According to r²SCAN, VNbAs in Pnma has an average Bader volume of Nb of 15.3 Å^3, an average Bader volume of V of 11.3 Å^3 and an average Bader volume of As of 18.9 Å^3.

According to r²SCAN, Sc2VInN in P4/mmm has an average Bader volume of Sc of 11.1 Å^3, an average Bader volume of V of 14.2 Å^3, an average Bader volume of In of 32.2 Å^3 and an average Bader volume of N of 13.3 Å^3.

At the r2SCAN+rVV10 level, α-SnS in Pnma shows an average Bader volume of Sn of 22.5 Å^3 and an average Bader volume of S of 26.4 Å^3.

At the r2SCAN+rVV10 level, TaCl5 in C2/m shows an average Bader volume of Ta of 11.0 Å^3 and an average Bader volume of Cl of 29.1 Å^3.

According to r²SCAN, Cs2K(CO3)2 in C2/m has an average Bader volume of Cs of 35.0 Å^3, an average Bader volume of K of 19.3 Å^3, an average Bader volume of C of 3.1 Å^3 and an average Bader volume of O of 17.4 Å^3.

According to r²SCAN, Y7Ru6Sn23 in P-3m1 has an average Bader volume of Y of 16.2 Å^3, an average Bader volume of Ru of 21.4 Å^3 and an average Bader volume of Sn of 25.9 Å^3.

At the r²SCAN level, Pd3HfSc2 in Cmmm shows an average Bader volume of Sc of 11.2 Å^3, an average Bader volume of Hf of 13.7 Å^3 and an average Bader volume of Pd of 24.3 Å^3.

According to r²SCAN, PdAgSn in P4/nmm has an average Bader volume of Pd of 18.0 Å^3, an average Bader volume of Ag of 18.2 Å^3 and an average Bader volume of Sn of 18.9 Å^3.

At the r2SCAN+U level, CaMg6VO8 in P4/mmm shows an average Bader volume of Ca of 9.6 Å^3, an average Bader volume of Mg of 4.7 Å^3, an average Bader volume of V of 9.8 Å^3 and an average Bader volume of O of 14.2 Å^3.

According to r²SCAN, Sc5Si2S2 in Cmce has an average Bader volume of Sc of 11.8 Å^3, an average Bader volume of Si of 26.0 Å^3 and an average Bader volume of S of 26.0 Å^3.

At the r²SCAN level, PdBaO2 in Cmcm shows an average Bader volume of Ba of 26.0 Å^3, an average Bader volume of Pd of 20.8 Å^3 and an average Bader volume of O of 14.6 Å^3.

According to r²SCAN, Zr2ZnLaN4 in Cmcm has an average Bader volume of La of 18.1 Å^3, an average Bader volume of Zn of 9.3 Å^3, an average Bader volume of Zr of 11.6 Å^3 and an average Bader volume of N of 13.6 Å^3.

According to r²SCAN, TlAgV2O6 in C2/c has an average Bader volume of Tl of 27.0 Å^3, an average Bader volume of Ag of 17.7 Å^3, an average Bader volume of V of 7.8 Å^3 and an average Bader volume of O of 15.8 Å^3.

According to r²SCAN, In2Sr in Imma has an average Bader volume of Sr of 21.9 Å^3 and an average Bader volume of In of 33.9 Å^3.

At the r2SCAN+rVV10 level, C11H9BrN2O2 in P-1 shows an average Bader volume of C of 9.6 Å^3, an average Bader volume of H of 5.5 Å^3, an average Bader volume of O of 15.8 Å^3, an average Bader volume of N of 16.3 Å^3 and an average Bader volume of Br of 37.8 Å^3.

At the r2SCAN+rVV10 level, Mn2MgTe4 in Fd-3m shows an average Bader volume of Mg of 7.6 Å^3, an average Bader volume of Mn of 13.2 Å^3 and an average Bader volume of Te of 41.6 Å^3.